DFT results

## gold(II) sulfate (AuSO4) [I-4]
HSE06 results
calculated band gap: 0.0 eV